* Sr2Co3Ag4 (space group Fmmm): GGA-PBEsol (remark: not the ground state) net magnetization 0.43 μB/atom
* Co3FeB2 (space group Fmm2): r²SCAN net magnetization 1.09 μB/atom